* MoZrSe₃Te in P3m1, #156, +1.5% shear strain between [1-100] and [0001]: BEEF-vdW DOS near E_F (about ±0.2 eV) 0.337 states/eV per atom, strain energy E_s 0.065 meV/atom, shear stress 0.051 GPa
* gallium aluminum nitride (Ga₃AlN₄) in P3m1, #156, +2.4% biaxial strain in the (0001) plane, other dimensions held: GFN1-xTB (tight binding) strain energy E_s 10.31 meV/atom, average in-plane stress (σ_xx + σ_yy)/2 (tensile > 0) 5.046 GPa
* Sc5SbBi4 in Immm: DFT (PBEsol) incompressibility 66 GPa
* Zr₃S₄Te₂ in P3m1, #156, -2% biaxial strain in the (0001) plane: r²SCAN+D3(BJ) calculated bandgap 0.0 eV